Calculated properties

WSe2 (tungsten diselenide) (P-6m2, no. 187), at 0.5 GPa; rev-vdW-DF2; calculated band gap: 1.0 eV [observed: WSe2 (P63/mmc): band gap = 1.2 eV (n-type)]
Mg2Ge5ZnO8 (P4mm, no. 99), at 1.5 GPa; rev-vdW-DF2; median energy of optical transitions: 5.039 eV
In3GaTa4O16 (C2, no. 5); DFT-r2SCAN; calculated band gap: 4.2 eV
NaLiGeTeO6 (R3), on the lattice of NaLiTiTeO6; DFT-r2SCAN; median energy of optical transitions: 10.09 eV
Li9NS3 (Pm-3m); DFT-HSE06; calculated minimum direct energy gap: 3.511 eV; median energy of optical transitions: 7.985 eV
NaLa2TaO6 (P2_1/c, no. 14), +4.5% shear strain between [010] and [001]; DFT-r2SCAN (remark: doubtful); m_h* (harmonic average over directions): 3.088 m₀
NbSnS2Se2 (P-3m1, no. 164), +1% biaxial strain in the (0001) plane, other dimensions held; PBEsol+DMFT; largest local d moment surviving at long times in the paramagnet: 0.216 Bohr magnetons; largest instantaneous d-shell magnetic moment: 1.715 Bohr magnetons; m*/m_band: 1.158
Ca3FeRuO8 (R3m, no. 160); DFT (LDA); net spin moment: 0.4 Bohr magnetons per atom
HfVO4 (C2/m, no. 12), +2.4% biaxial strain in the (001) plane, other dimensions held; DFT-HSE06; calculated band gap: 3.2 eV
C10H14O4Pt (P-1), at 4 GPa; rev-vdW-DF2 (remark: doubtful); m_h* (harmonic average over directions): 1.420 m₀
V2MnPd9 (P4/mmm); DFT-PBEsol (remark: without LO-TO splitting); highest-frequency Γ mode without LO–TO splitting: 235 cm-1
InGeTe2 (P4/mmm, no. 123); RPA@r²SCAN; energy difference ΔE with respect to the R-3m ordered configuration: 11.52 meV/atom
C6H8As2 (P2_1/c, no. 14), at 4 GPa; rVV10; electron band mass: 0.47 m₀
Na2ZnSiSe4 (I-4), at 2 GPa; TASK; electron band mass: 1.18 m₀
AgCu2PTe4 (P1); PET-OMat-S (machine-learned potential); B_0: 41 GPa
NbCu3 (I4/mmm, no. 139); DFT-r2SCAN; formation enthalpy: 0.1 eV per atom
La5AgS8 (I-4, no. 82), -0.8% biaxial strain in the (100) plane; DFT-PBEsol; average volume per atom: 22 Å3/atom
Ca3Zn3Cd (Imm2, no. 44); DFT-HSE06; DOS within ~0.2 eV of E_F: 0.579 states/eV per atom
HfWCSi (R3m, no. 160); DFT-PBEsol; formation enthalpy: -0.4 eV per atom
CdSnS2 (Pmmm, no. 47); PET-OMat-S (machine-learned potential); minimum optical phonon frequency ω_min at the Γ point (imaginary modes negative): -51.78 cm-1
InAlTe2 (Cm, no. 8); MACE-MPA-0 (machine-learned potential); B_0: 16 GPa
Ba2SrI6 (P-62m, no. 189); DFT-PBEsol; average volume per atom: 38 Å3/atom
bcc iron (Im-3m, no. 229), +2% biaxial strain in the (110) plane; PBEsol+DMFT; largest local d moment surviving at long times in the paramagnet: 1.706 Bohr magnetons; largest instantaneous d-shell magnetic moment: 2.311 Bohr magnetons
Ba3CaHf2O8 (P-3m1, no. 164), on the lattice of Ba3CaGe2O8; DFT-PBEsol; calculated minimum direct energy gap: 3.822 eV
MnFe2CoNi (Fmm2, no. 42), +1% uniaxial strain along [010]; HSE12s; DOS within ~0.2 eV of E_F: 0.272 states/eV per atom; electron spin polarization in an energy window around E_F: -22.05 %; maximum local spin moment: 3.745 Bohr magnetons
trirutile magnesium tantalate, -1.5% uniaxial strain along [110]; DFT-r2SCAN; electron band mass: 1.48 m₀
KAgO2 (Pmmm, no. 47), -3% biaxial strain in the (001) plane, other dimensions held; TASK; calculated minimum direct energy gap: 1.867 eV
La2RuScSe6 (Fm-3m, no. 225), at 1 GPa; DFT-PBEsol; average volume per atom: 24 Å3/atom
KTlI2 (R-3m, no. 166); DFT (LDA); average volume per atom: 39 Å3/atom
Y3FeIn5 (P-62m, no. 189); DFT-PBEsol (remark: not the ground state); B_0: 75 GPa
Sr3HfTiO7 (I4mm), +2.25% biaxial strain in the (110) plane; DFT-r2SCAN; calculated minimum direct energy gap: 2.501 eV
TaCo (P4/mmm, no. 123); HSE12s; calculated band gap: 0.0 eV